Simulation summary

RhPdCuIn (space group F4̄3m)
functional: MS-PBEl
DOS within ~0.4 eV of EF: 0.374 states/eV per atom

Li₂BaGeO₄ (space group I4̄2m), (100) face, 13.4 Å film
functional: HISS+SOC
remark: doubtful: it includes the strain energy of another functional's geometry
specific surface energy: 0.8 J/m2